Simulation summary

At the r²SCAN + transition-state theory with r²SCAN vibrations level, CaSi₂ (space group R3̄m) (off-stoichiometric, +0.2 at.% Ca) (remark: this method missed its lab check on diffusion in compounds; a lower path may exist) shows a Arrhenius activation energy at 300 °C of the net-transport (not tracer) diffusivity of whole formula units (along c) of 5.50 eV, a log10 of the net-transport (not tracer) diffusivity of whole formula units in cm²/s at 100 °C (along c) of -72.6, a log10 of the net-transport (not tracer) diffusivity of whole formula units in cm²/s at 300 °C (along c) of -46.7, a log10 of the net-transport (not tracer) diffusivity of whole formula units in cm²/s at 400 °C (along c) of -39.5, a prefactor of the net-transport (not tracer) diffusivity of whole formula units (along c) of 50 cm²/s and an activation volume of the net-transport (not tracer) diffusivity of whole formula units (along c) of 0.48 atomic volumes.
At the r²SCAN + transition-state theory with r²SCAN vibrations level, Al₃Zr (space group I4/mmm) (ZrAl3-type (D0_23), 0.2 at.% Zr-rich) (remark: this method missed its lab check on diffusion in compounds; a lower path may exist) shows a Arrhenius activation energy at 300 °C of the net-transport (not tracer) diffusivity of whole formula units (in the basal plane) of 2.35 eV, a log10 of the net-transport (not tracer) diffusivity of whole formula units in cm²/s at 100 °C (in the basal plane) of -35.8, a log10 of the net-transport (not tracer) diffusivity of whole formula units in cm²/s at 300 °C (in the basal plane) of -24.7, a log10 of the net-transport (not tracer) diffusivity of whole formula units in cm²/s at 400 °C (in the basal plane) of -21.7, a prefactor of the net-transport (not tracer) diffusivity of whole formula units (in the basal plane) of 9e-05 cm²/s and an activation volume of the net-transport (not tracer) diffusivity of whole formula units (in the basal plane) of 0.83 atomic volumes.
According to r²SCAN + transition-state theory with r²SCAN vibrations, ScSi (space group Cmcm) (exactly stoichiometric) (remark: this method missed its lab check on diffusion in compounds; a lower path may exist) has a Arrhenius activation energy at 300 °C of the net-transport (not tracer) diffusivity of whole formula units (along b) of 5.11 eV, a log10 of the net-transport (not tracer) diffusivity of whole formula units in cm²/s at 100 °C (along b) of -67.9, a log10 of the net-transport (not tracer) diffusivity of whole formula units in cm²/s at 300 °C (along b) of -43.7, a log10 of the net-transport (not tracer) diffusivity of whole formula units in cm²/s at 400 °C (along b) of -37.0, a prefactor of the net-transport (not tracer) diffusivity of whole formula units (along b) of 20 cm²/s and an activation volume of the net-transport (not tracer) diffusivity of whole formula units (along b) of 0.68 atomic volumes.
At the PBEsol + transition-state theory with r²SCAN vibrations level, AuAl (space group P21/m) (stoichiometric crystal, cell with β = 92°) (remark: the same calculation in r2SCAN missed its lab check on diffusion in compounds; a lower path may exist) shows a Arrhenius activation energy at 300 °C of the net-transport (not tracer) diffusivity of whole formula units (across (001)) of 2.25 eV, a log10 of the net-transport (not tracer) diffusivity of whole formula units in cm²/s at 100 °C (across (001)) of -30.7, a log10 of the net-transport (not tracer) diffusivity of whole formula units in cm²/s at 300 °C (across (001)) of -20.1 and a log10 of the net-transport (not tracer) diffusivity of whole formula units in cm²/s at 400 °C (across (001)) of -17.2.
At the r²SCAN + transition-state theory with r²SCAN vibrations level, Zr₂Si (space group I4/mcm) (off-stoichiometric, +0.2 at.% Si) (remark: this method missed its lab check on diffusion in compounds; a lower path may exist) shows a Arrhenius activation energy at 300 °C of the net-transport (not tracer) diffusivity of whole formula units (in the basal plane) of 4.67 eV, a log10 of the net-transport (not tracer) diffusivity of whole formula units in cm²/s at 100 °C (in the basal plane) of -64.1, a log10 of the net-transport (not tracer) diffusivity of whole formula units in cm²/s at 300 °C (in the basal plane) of -42.5, a log10 of the net-transport (not tracer) diffusivity of whole formula units in cm²/s at 400 °C (in the basal plane) of -36.4, a prefactor of the net-transport (not tracer) diffusivity of whole formula units (in the basal plane) of 0.03 cm²/s and an activation volume of the net-transport (not tracer) diffusivity of whole formula units (in the basal plane) of 1.09 atomic volumes.
According to PBEsol + transition-state theory with r²SCAN vibrations, Al₂Ti (space group Cmmm) (0.2 atomic percent excess titanium, in the setting with a shorter than b) (remark: the same calculation in r2SCAN missed its lab check on diffusion in compounds; a lower path may exist) has a Arrhenius activation energy at 300 °C of the net-transport (not tracer) diffusivity of whole formula units (along a) of 2.47 eV, a log10 of the net-transport (not tracer) diffusivity of whole formula units in cm²/s at 100 °C (along a) of -37.3, a log10 of the net-transport (not tracer) diffusivity of whole formula units in cm²/s at 300 °C (along a) of -25.6 and a log10 of the net-transport (not tracer) diffusivity of whole formula units in cm²/s at 400 °C (along a) of -22.4.
According to PBEsol + transition-state theory with r²SCAN vibrations, Al₅Mo (space group R3̄c) (off-stoichiometric, +0.2 at.% Al) (remark: the same calculation in r2SCAN missed its lab check on diffusion in compounds; a lower path may exist) has a Arrhenius activation energy at 300 °C of the net-transport (not tracer) diffusivity of whole formula units (in the basal plane) of 4.12 eV, a log10 of the net-transport (not tracer) diffusivity of whole formula units in cm²/s at 100 °C (in the basal plane) of -57.7, a log10 of the net-transport (not tracer) diffusivity of whole formula units in cm²/s at 300 °C (in the basal plane) of -38.3 and a log10 of the net-transport (not tracer) diffusivity of whole formula units in cm²/s at 400 °C (in the basal plane) of -32.9.
According to RPBE + transition-state theory with r²SCAN vibrations, Ni₅Al₃ (space group Cmmm) (0.2 atomic percent excess nickel, in the setting with a shorter than b) (remark: the same calculation in r2SCAN missed its lab check on diffusion in compounds; a lower path may exist) has a Arrhenius activation energy at 300 °C of the net-transport (not tracer) diffusivity of whole formula units (along c) of 2.76 eV, a log10 of the net-transport (not tracer) diffusivity of whole formula units in cm²/s at 100 °C (along c) of -37.2, a log10 of the net-transport (not tracer) diffusivity of whole formula units in cm²/s at 300 °C (along c) of -24.6 and a log10 of the net-transport (not tracer) diffusivity of whole formula units in cm²/s at 400 °C (along c) of -21.0.
According to RPBE + transition-state theory with r²SCAN vibrations, TiSi (space group Pnma) (off-stoichiometric, +0.2 at.% Ti) (remark: the same calculation in r2SCAN missed its lab check on diffusion in compounds; leaves out a mechanism that could be faster; a lower path may exist) has a Arrhenius activation energy at 300 °C of the net-transport (not tracer) diffusivity of whole formula units (along c) of 3.21 eV, a log10 of the net-transport (not tracer) diffusivity of whole formula units in cm²/s at 100 °C (along c) of -45.6, a log10 of the net-transport (not tracer) diffusivity of whole formula units in cm²/s at 300 °C (along c) of -30.4 and a log10 of the net-transport (not tracer) diffusivity of whole formula units in cm²/s at 400 °C (along c) of -26.2.
According to r²SCAN + transition-state theory with r²SCAN vibrations, OsSi (space group Pm3̄m) (off-stoichiometric, +0.2 at.% Os) (remark: this method missed its lab check on diffusion in compounds; a lower path may exist; uses lower magnetic states in which it wasn't relaxed) has a Arrhenius activation energy at 300 °C of the net-transport (not tracer) diffusivity of whole formula units of 4.62 eV, a log10 of the net-transport (not tracer) diffusivity of whole formula units in cm²/s at 100 °C of -62.5, a log10 of the net-transport (not tracer) diffusivity of whole formula units in cm²/s at 300 °C of -41.7, a log10 of the net-transport (not tracer) diffusivity of whole formula units in cm²/s at 400 °C of -35.7, a prefactor of the net-transport (not tracer) diffusivity of whole formula units of 0.08 cm²/s and an activation volume of the net-transport (not tracer) diffusivity of whole formula units of 1.01 atomic volumes.
According to PBEsol + transition-state theory with r²SCAN vibrations, PtAl₂ (space group Fm3̄m) (off-stoichiometric, +0.2 at.% Al) (remark: the same calculation in r2SCAN missed its lab check on diffusion in compounds; a lower path may exist) has a Arrhenius activation energy at 300 °C of the net-transport (not tracer) diffusivity of whole formula units of 3.59 eV, a log10 of the net-transport (not tracer) diffusivity of whole formula units in cm²/s at 100 °C of -46.4, a log10 of the net-transport (not tracer) diffusivity of whole formula units in cm²/s at 300 °C of -29.5 and a log10 of the net-transport (not tracer) diffusivity of whole formula units in cm²/s at 400 °C of -24.8.
According to RPBE + transition-state theory with r²SCAN vibrations, YSi (space group Cmcm) (off-stoichiometric, +0.2 at.% Y) (remark: the same calculation in r2SCAN missed its lab check on diffusion in compounds; a lower path may exist) has a Arrhenius activation energy at 300 °C of the net-transport (not tracer) diffusivity of whole formula units (along a) of 4.17 eV, a log10 of the net-transport (not tracer) diffusivity of whole formula units in cm²/s at 100 °C (along a) of -57.4, a log10 of the net-transport (not tracer) diffusivity of whole formula units in cm²/s at 300 °C (along a) of -37.8 and a log10 of the net-transport (not tracer) diffusivity of whole formula units in cm²/s at 400 °C (along a) of -32.4.